formula; symmetry; case; method; result
AgZn2InTe4; No. 121; -; HSE06 + SOC; undoped electrical conductivity over relaxation time at 900 K 0.0012 ×10¹⁸ per Ω m s
NbS2F2; P-1; at 300 K; r2SCAN+rVV10; "a-axis lattice thermal conductivity 15 W/(m·K); κ_lat (b axis) 22 W/(m·K); phonon thermal conductivity parallel to c 5.5 W/(m·K)"